DFT results

Within r2SCAN, Cr substituting for Mo (site 2 of 3) in Nb9Mo7 (Pm-3m) (1 in 14) is found to have a substitution energy of 0.8 eV.
A Ca dopant on a Rb site in Rb1 Te1 (Pbam) (1 in 16) was studied in SCAN+rVV10 (remark: doubtful: it includes the strain energy of another functional's geometry), where its substitution energy equals 0.2 eV.
Within r2SCAN+rVV10, a Ga dopant on a Fe site in full-Heusler FeCo2Ge (1 in 8) is found to have a substitution energy of 0.4 eV.
An Al dopant on a Ga site in Ga1 Ge1 Sn1 Y2 (P21/m) (1 in 6) was studied in r2SCAN, where its substitution energy equals 0.4 eV.
Within r2SCAN, a Co dopant on a Mg site (4-fold site) in Mg9 Si5 (P63/m) (1 in 18) is found to have a substitution energy of 1.2 eV.
A Cs dopant on a Ba site in Ba1 O3 Ti1 (P21/m) (1 in 6) was studied in PBEsol, where its substitution energy equals 4.8 eV.
A P dopant on a Se site (site 2 of 4) in Fe1 Sb2 Se4 (P-1) (1 in 16) was studied in PET-OMat-S (machine-learned potential) (remark: not the ground state; doubtful: it relaxed to a cell whose proportions differ from the given one's by over 8%), where its substitution energy equals 0.5 eV.
An O dopant on a N site (next to 5 In and 1 Sc) in ordered Sc0.5In0.5N (Pmma) (1 in 16) was studied in HSE06, where its substitution energy equals -1.9 eV.
An Al dopant on a Ga site (site 3 of 3) in Ca2 Ga4 Si1 Zn3 (C222) (1 in 12) was studied in PET-MAD-S 1.6 (machine-learned potential), where its substitution energy equals 0.3 eV.
Within PBEsol, a Be dopant on a Cu site in CuAl2O4 spinel (1 in 4) is found to have a substitution energy of -4.4 eV.
Within LDA, I substituting for Se (site 5 of 5) in ZrPt3Se5Te3 (P3m1) (1 in 15) (remark: doubtful: it includes the strain energy of another functional's geometry) is found to have a substitution energy of -0.1 eV.
In substituting for Mo (site 4 of 4) in Mo2S3Te (Pmm2) (1 in 8) was studied in rVV10, where its substitution energy equals 4.2 eV.
Within HSE06, a Mg dopant on an Ag site (site 3 of 4) in Ag2 Pt3 (P1) (1 in 12) (remark: doubtful: it includes the strain energy of another functional's geometry) is found to have a substitution energy of -2.4 eV.
A Cu dopant on a Mg site in As1 Bi1 Li2 Mg2 (P-4m2) (1 in 8) was studied in r2SCAN, where its substitution energy equals 1.9 eV.
Within HSE06, a Bi dopant on a Sn site in Pd5 Sn2 (C2/c) (1 in 8) is found to have a substitution energy of 0.9 eV.
Within vdW-DF, a Ga dopant on a Zn site (site 2 of 3) in Al1 Sn3 Sr2 Zn4 (C222) (1 in 12) (remark: doubtful: it includes the strain energy of another functional's geometry) is found to have a substitution energy of 0.0 eV.
An Al dopant on a Sn site in Sn3 Zr5 (P63/mcm) (1 in 12) was studied in PBEsol, where its substitution energy equals 0.6 eV.
Au substituting for Zn in ScZr2Rh4Zn (R-3m) (1 in 4) was studied in r2SCAN, where its substitution energy equals 0.2 eV.
Within r2SCAN+SOC, Ge substituting for In (site 1 of 2) in In2Ga3Al3P8 (Pm) (1 in 4) (remark: doubtful: it includes the strain energy of another functional's geometry) is found to have a substitution energy of 1.5 eV.
Within r2SCAN, a Sn dopant on a Ga site (next to 1 As and 3 P) in As1 Ga3 In1 P3 (Amm2) (1 in 12) (remark: doubtful) is found to have a substitution energy of 1.8 eV.
Within optB88-vdW, a Ti dopant on an In site in In2 O7 Si2 (C2/m) (1 in 8) (remark: doubtful: it includes the strain energy of another functional's geometry) is found to have a substitution energy of -3.4 eV.
Within PET-OMat-S (machine-learned potential), a Zr dopant on a Nb site in Hf1 Mo3 Nb2 (P4/mmm) (1 in 8) is found to have a substitution energy of 0.4 eV.
A Ti dopant on an Ag site in chalcopyrite AgInS2 (I-42d) (1 in 8) was studied in PET-OMat-S (machine-learned potential), where its substitution energy equals -0.4 eV.
Within HSE06, a Zr dopant on a Th site (8-fold site) in Pb3 Th5 (P63/mcm) (1 in 20) is found to have a substitution energy of 0.3 eV.